DFT results

When KNaNbOF5 (No. 129) is calculated with r²SCAN with independent particles and HSE06's gap, the Abbe number is 56.5, the IPA optical dielectric constant is 2.20, the maximum theoretical power conversion efficiency (PCE) of a solar absorber layer 500 nm thick is 0.0 % and the α(589 nm) is 0.00 per μm.
We ran a model fitted to full electron-phonon transport (PBEsol, on bands fitted to HSE06's) on MgCd2S3 (No. 36) and found that its n-type PF_max (averaged over directions, model fitted to full electron-phonon matrix elements) is 3.5 μW/(cm K²).
When chalcopyrite magnesium germanium diarsenide is calculated with r²SCAN+rVV10, the average volume per atom is 24.4 Å3/atom.
We ran r²SCAN's bands fitted to HSE06's (with spin-orbit coupling) on KInTe2 (No. 140) and found that its energy gap Eg of the band structure used, at the HSE06+SOC level is 1.57 eV.
We ran r2SCAN meta-GGA on CsCu3O2 (P-3m1) and found that its theoretical density is 4.69 g cm⁻³, its energy relative to competing phases is -14 meV per atom and its atomisation energy per atom is 3.82 eV/atom.
When MnPdCr4S8 (No. 216) is calculated with r2SCAN meta-GGA, the highest magnetic moment on any atom is 4.05 Bohr magnetons, the saturation magnetization is 0.69 T, the abs((N_↑ − N_↓)/(N_↑ + N_↓)) at EF is 100 % and the energy advantage of parallel spin alignment over the best alternative arrangement is 29 meV per magnetic atom.
We ran HSE06 hybrid DFT on BaMgO2 (No. 152) and found that its calculated direct gap Eg^dir is 4.82 eV.
When Na2Ga2GeS6 (No. 43) is calculated with at 0 K, r²SCAN, the largest clamped electro-optic coefficient is 1.42 pm/V, the maximum clamped n³r/ε (ε along the applied field) is 1.57 pm/V and the n³r^S in the optimum orientation is 12.1 pm/V.
When Ba3AlO5 (No. 140) is calculated with r2SCAN meta-GGA, the theoretical density is 5.65 g cm⁻³, the energy relative to competing phases is 55 meV per atom, the atomisation energy per atom is 5.50 eV/atom and the density of states at the Fermi level is 0.51 per eV per atom.
We ran r2SCAN meta-GGA on the (111) facet of TiTa4B6 (No. 65) and found that its surface formation energy is 3.37 J/m².
Measurements on Fe2O3 (γ (spinel structure), Fd-3m) find a saturation moment per atom of 0.472 μB (1.3 to 4.2 K, ballistic magnetisation). When post-perovskite diiron trioxide (No. 63) is calculated with r²SCAN+U, the net magnetization is 0.00 μ_B/atom.
We ran Boltzmann equation in r²SCAN+U on Lu3CuO6 (P-1) and found that its relative contribution of phonon coherences to the lattice thermal conductivity at 300 K (BTE, r2SCAN+U) is 4.00 %, its r2SCAN+U BTE mode-averaged phonon linewidth normalized by frequency at 300 K is 2.70 % and its isotropically averaged lattice contribution to the thermal conductivity at 300 K (DFT+U, r2SCAN functional) is 7.70 W/m-K.
We ran Eliashberg theory (on r²SCAN's linear response, with PBEsol's spin-orbit correction) on Sc5Sb4Se (No. 71) and found that its linear specific heat coefficient γel (r2SCAN, incl. any SOC correction) is 7.79 mJ/(mol K²), its Tc (anisotropic Eliashberg, r2SCAN, any SOC correction included) is 0.0 K, its total EPC strength is 0.19, its Tc (iso. Eliashberg, r2SCAN, incl. any SOC correction) is 0.0 K, its λep⟨(ħω)²⟩ in r²SCAN, including any correction for spin–orbit coupling is 83 meV² and its r2SCAN logarithmically averaged phonon energy ħω_log, with the spin-orbit coupling correction if any is 18.1 meV.
We ran r²SCAN, from the Fermi surface on TaMoN (No. 129) and found that its average unscreened plasma frequency is 5.54 eV.
When silver aluminum ditelluride (AgAlTe2) (No. 122) is calculated with AMSET (on r²SCAN's bands), the electron mobility (μe) in the PD is 671.5 cm² V⁻¹ s⁻¹ and the photodiode hole mobility μh is 109.0 cm² V⁻¹ s⁻¹.
When chalcopyrite MgSnAs2 (I-42d) is calculated with r2SCAN meta-GGA, the net magnetization is 0.00 μ_B/atom.